Calculated properties

formula & symmetry & system & theory & result \\
\hline
monoclinic SrY$_{2}$F$_{8}$ & C2/m & -1.5% axial strain along [001] at fixed cross-section & r²SCAN & mean NN distance 2.268 Å; smallest first-neighbour distance of strontium 2.523 Å; longest Sr–X distance (X = first-shell neighbor) 2.826 Å \\
rhombohedral Sc$_{2}$SiS & R$\bar{3}$m & - & GGA-PBEsol & B$_{0}$ 90 GPa \\